- Sn3SiO8 (Cmmm), +3% uniaxial strain along [001], other dimensions held: GLLB-SC electron effective mass 0.24 m_e
- orthorhombic ordered Sc0.5In0.5N (Pmn21, No. 31), uniaxial [001] strain of +2.4%, laterally clamped: r2SCAN meta-GGA electron effective mass 0.34 m_e